- monoclinic In₃GaSeS₃ (#6), substitutional lead impurity at the indium site (next to 1 In and 3 S), 1 in every 12 substituted: r2SCAN+rVV10 substitutional energy 1.36 eV
- monoclinic Ti₃C₂N (#12), substitutional zirconium impurity at the titanium site (site 2 of 2), 1 in every 15 substituted: DFT-r2SCAN substitutional energy 0.56 eV
- Ba4P2S (I41/amd), N substituting for P, 1 in 8: DFT-PBEsol substitutional energy 1.56 eV
- hexagonal GaTe (#194), substitutional sulfur impurity at the tellurium site, 1 in every 16 substituted: HSE06+D3(BJ) (remark: doubtful: it includes the strain energy of another functional's geometry) substitutional energy -0.54 eV
- Y3NiAl3 (P-1), Au substituting for Ni, 1 in 4: DFT (LDA) (remark: doubtful: it includes the strain energy of another functional's geometry) substitutional energy -0.50 eV
- TaCoGe (F-43m), Ru substituting for Co, 1 in 8: DFT-PBEsol substitutional energy 1.54 eV
- monoclinic Ca₃Pt₇Zn₂ (#12), substitutional aluminum impurity at the zinc site, 1 in every 6 substituted: DFT-r2SCAN substitutional energy -0.96 eV
- hexagonal Zr₂Se (#194), substitutional sulfur impurity at the selenium site, 1 in every 8 substituted: DFT-r2SCAN substitutional energy -0.58 eV
- monoclinic Sc₄Sb₂AsTe (#10), substitutional bismuth impurity at the arsenic site, 1 in every 4 substituted: DFT-HSE06 substitutional energy 1.35 eV
- zircon-type BiVO₄, substitutional zirconium impurity at the bismuth site, 1 in every 6 substituted: DFT-PBEsol substitutional energy -4.55 eV
- orthorhombic Ga₄N₂PAs (#38), substitutional silicon impurity at the arsenic site, 1 in every 6 substituted: DFT-r2SCAN (remark: doubtful) substitutional energy 1.59 eV
- B3 ZnO, substitutional germanium impurity at the zinc site, 1 in every 16 substituted: DFT-r2SCAN substitutional energy 2.09 eV
- Ba2SrSeO6 (Fm-3m), H substituting for O, 1 in 24: DFT-HSE06 (remark: doubtful: it includes the strain energy of another functional's geometry) substitutional energy 4.36 eV
- L12 Pd3Sn (Pm-3m), Mn substituting for Pd, 1 in 24: DFT-PBEsol (remark: doubtful) substitutional energy 0.60 eV
- monoclinic In₂Al₅As₇ (#8), substitutional zinc impurity at the aluminum site (site 2 of 5), 1 in every 15 substituted: DFT-HSE06 (remark: doubtful: it includes the strain energy of another functional's geometry) substitutional energy 1.57 eV
- ZrTiSe₂Te₂, substitutional arsenic impurity at the tellurium site (site 4 of 4) in a sheet, 1 in every 12 substituted: AM05 (remark: doubtful: it includes the strain energy of another functional's geometry) substitutional energy 0.93 eV
- rhombohedral Ni₆Ga₈Al (#148), substitutional germanium impurity at the gallium site (6-fold site), 1 in every 16 substituted: DFT-PBEsol substitutional energy 0.30 eV
- tetradymite-type Sb₂SeTe₂, substitutional gallium impurity at the antimony site, 1 in every 14 substituted: PET-MAD-S 1.6+D3(BJ) (machine-learned potential) substitutional energy -0.25 eV
- cubic Ir₂AuTe₄ (#227), substitutional bromine impurity at the tellurium site, 1 in every 32 substituted: DFT-r2SCAN substitutional energy 0.40 eV
- LiNbO3-type ZnTiO3 (R3c), Cu substituting for Zn, 1 in 8: DFT-HSE06 (remark: doubtful: it includes the strain energy of another functional's geometry) substitutional energy 1.90 eV
- trigonal MgCd₂Te₃ (#156), substitutional phosphorus impurity at the tellurium site (site 5 of 6), 1 in every 18 substituted: SevenNet-0+D3(BJ) (machine-learned potential) substitutional energy 1.09 eV
- rhombohedral K₂PbHgCl₆ (#146), substitutional rubidium impurity at the potassium site (site 2 of 2), 1 in every 6 substituted: PET-OMat-S (machine-learned potential) substitutional energy -0.02 eV
- hexagonal V₅BGe₃ (#193), substitutional carbon impurity at the boron site, 1 in every 4 substituted: r2SCAN+SOC substitutional energy 0.37 eV
- monoclinic MgCu₂SiS₂Se₂ (#5), substitutional arsenic impurity at the sulfur site, 1 in every 8 substituted: DFT-r2SCAN substitutional energy 1.92 eV
- tetragonal YC₂ (#139), substitutional barium impurity at the yttrium site, 1 in every 8 substituted: r2SCAN+D3(BJ) substitutional energy 2.36 eV
- trigonal SnPt₂SSe₅ (#156), substitutional tellurium impurity at the sulfur site, 1 in every 4 substituted: PET-MAD-S 1.6+D3(BJ) (machine-learned potential) substitutional energy 0.00 eV
- monoclinic Sn₂S₃Te (#6), substitutional bismuth impurity at the tin site (site 2 of 4), 1 in every 8 substituted: optB88-vdW (remark: doubtful: it includes the strain energy of another functional's geometry) substitutional energy 0.45 eV
- cuprite (Cu₂O), substitutional tin impurity at the copper site, 1 in every 16 substituted: vdW-DF-cx (remark: doubtful: it includes the strain energy of another functional's geometry) substitutional energy 0.41 eV
- cinnabar (HgS) (#154), substitutional tungsten impurity at the mercury site, 1 in every 12 substituted: DFT-HSE06 (remark: doubtful: it includes the strain energy of another functional's geometry) substitutional energy 2.18 eV
- TiMn3Ir2Al2 (P-4m2), W substituting for Ti, 1 in 4: DFT-r2SCAN (remark: doubtful: it includes the strain energy of another functional's geometry) substitutional energy 2.15 eV
- cubic VIr₃ (#221), substitutional niobium impurity at the vanadium site, 1 in every 8 substituted: DFT-PBEsol substitutional energy -0.36 eV
- tetragonal Na₂TlPO₄ (#121), substitutional sulfur impurity at the oxygen site, 1 in every 16 substituted: SevenNet-l3i5 (machine-learned potential) substitutional energy 2.56 eV